DFT results

Formula  System  Theory  Remark  Result
amorphous indium-gallium oxide (1:1 In:Ga)  Ga atom (bonded to 4 O; 3.12 Å from the defect) at interstitial H (charge +1; as a hydroxyl; nearest metals Ga at 2.4 Å, In at 2.7 Å, In at 2.8 Å, Ga at 3.1 Å and Ga at 3.3 Å)  LAK on r2SCAN geometries  such values missed their lab check; a learned potential made the glass  ⁷¹Ga quadrupolar coupling constant C_Q 7.3 MHz
formation of CH₃* and SiH₂* from SiH₂CH₃* on (021)-oriented C49-TiSi₂ with silicon termination (axis convention a < c < b)  -  r2SCAN+rVV10//rev-vdW-DF2  the same calculation in rev-vdW-DF2 missed its lab check  Ea from the adsorbed reactant 1.48 eV
(321) twin boundary in θ-CuAl2  -  DFT (r2SCAN)  -  radius of the largest empty sphere, measured to the nearest atom center 2.05 Å
gaseous Ca(OH)  name: hydroxocalcium  ωB97X-D3(BJ)  -  zero point energy (ZPE) 0.335 eV